Calculated properties

[DFT-r2SCAN] underdense amorphous InGaZnO4 of density 4.75 g/cm³, O atom (bonded to 1 In, 1 Ga and 1 Zn; 2.71 Å from the defect) at an O vacancy (charge +2; the missing O was bonded to 1 In, 1 Ga and 1 Zn; nearest metals Zn at 2.3 Å, In at 3.3 Å, Ga at 3.3 Å and In at 3.6 Å) (remark: such values missed their lab check; a learned potential made the glass): oxygen-17 quadrupolar coupling C_Q = 4.98 MHz, EFG asymmetry parameter η = 0.13